Calculations on ordered Mg0.5Cd0.25Zn0.25S [I-42m] with PET-MAD-S 1.6 (machine-learned potential) yield a min. optical phonon freq. at Γ (imag. as negative) of 81.80 cm-1.

With TPSS, we obtain for Sn4Cd2Se3Te3 [P2/m] (at 4 GPa) a calculated bandgap energy of 0.00 eV.